First-principles data

| Compound | System | Theory | Remark | Quadrupole coupling C_Q of ¹¹⁵In [MHz] | Field-gradient asymmetry η |
|---|---|---|---|---|---|
| amorphous InGaZnO4 | In atom (bonded to 6 O; 3.75 Å from the defect) at an O vacancy holding one H (charge -1; as H on metal; the missing O was bonded to 3 In and 1 Ga; nearest metals In at 1.6 Å, In at 1.8 Å, In at 2.2 Å, Zn at 3.5 Å and Ga at 3.6 Å) | r2SCAN | such values missed their lab check, which had only other elements; a learned potential made the glass; metals trap two of the electrons, and in HSE06 such forms are almost never as stable as charge +1; the sign means little, as η is near 1 | 92 | 0.94 |